Calculated properties

At the HSE12s level, the (100) face of Nb-Mo-Al compound NbMo<sub>2</sub>Al<sub>8</sub> (space group C2/m, #12) (13.6 Å thick film) shows a density of states within about 0.2 eV of the Fermi energy of 0.189 states/eV per atom.
According to DFT-HSE06, LuPdAl (space group P-62m) (remark: doubtful) has a density of states within about 0.2 eV of the Fermi energy of 0.493 states/eV per atom.
At the DFT-PBEsol level, the (010) surface of Ca4AuSnN2 (space group Amm2) (8.7 Å film) shows a density of states within about 0.2 eV of the Fermi energy of 0.498 states/eV per atom.
According to DFT-r2SCAN, the (100) face of PuPt<sub>2</sub>Si<sub>2</sub> (plutonium platinum silicide) (space group P4/nmm, #129) (6.3 Å thick film) (remark: not the ground state) has a density of states within about 0.2 eV of the Fermi energy of 1.252 states/eV per atom, an electron spin polarization in an energy window around E<sub>F</sub> of 61.06 % and a largest local spin magnetic moment μ<sub>spin</sub> of 5.282 Bohr magnetons.
At the DFT-r2SCAN level, the (100) face of Pd-Au-In compound Pd<sub>4</sub>AuIn (space group C2/m, #12) (4.2 Å thick film) shows a density of states within about 0.2 eV of the Fermi energy of 0.690 states/eV per atom.
According to r2SCAN-L, the Ti-Co-Sn compound TiCoSn (space group P6<sub>3</sub>/mmc, #194) has a density of states within about 0.2 eV of the Fermi energy of 0.840 states/eV per atom.
At the HISS level, a (100)-oriented film of Pt-Ni compound Pt<sub>3</sub>Ni (around 8 Å in thickness) shows a density of states within about 0.2 eV of the Fermi energy of 0.348 states/eV per atom, an electron spin polarization in an energy window around E<sub>F</sub> of -21.85 % and a largest local spin magnetic moment μ<sub>spin</sub> of 1.571 Bohr magnetons.
At the DFT-r2SCAN level, the (10-10) surface of Sc8Te (space group P-62m) (21.7 Å film) shows a density of states within about 0.2 eV of the Fermi energy of 1.144 states/eV per atom.
At the BEEF-vdW level, a (001)-oriented film of LaIrGe<sub>2</sub> (lanthanum iridium germanide) (around 9 Å in thickness) shows a density of states within about 0.2 eV of the Fermi energy of 0.621 states/eV per atom.
At the DFT-PBEsol level, a (110)-oriented film of Pd<sub>3</sub>Te (palladium telluride) (around 14 Å in thickness) shows a density of states within about 0.2 eV of the Fermi energy of 0.448 states/eV per atom.
At the HISS level, the (100) face of LaIrRhAs<sub>2</sub> (lanthanum iridium rhodium arsenide) (space group P4/nmm, #129) (4.3 Å thick film) shows a density of states within about 0.2 eV of the Fermi energy of 0.259 states/eV per atom.
At the r2SCAN+SOC level, the (110) face of Y-Ru-Pt compound Y<sub>4</sub>RuPt<sub>3</sub> (space group P4/mmm, #123) (4.8 Å thick film) shows a density of states within about 0.2 eV of the Fermi energy of 0.647 states/eV per atom.
At the optB88-vdW level, the (111) surface of Rh6Al2B (space group Fm-3m) (18.0 Å film) shows a density of states within about 0.2 eV of the Fermi energy of 0.718 states/eV per atom.
According to TASK, the (100) face of Hf-Rh-Ni-Zn compound HfRhNiZn (space group I-4m2, #119) (4.0 Å thick film) has a density of states within about 0.2 eV of the Fermi energy of 0.589 states/eV per atom.
At the r2SCAN+rVV10 level, the (100) face of magnesium silicide (space group P4/nmm, #129) (6.2 Å thick film) (remark: doubtful) shows a density of states within about 0.2 eV of the Fermi energy of 0.574 states/eV per atom.
At the DFT-HSE06 level, the (010) surface of Sr2Au2Sb (space group Immm) (9.9 Å film) (remark: doubtful) shows a density of states within about 0.2 eV of the Fermi energy of 0.320 states/eV per atom.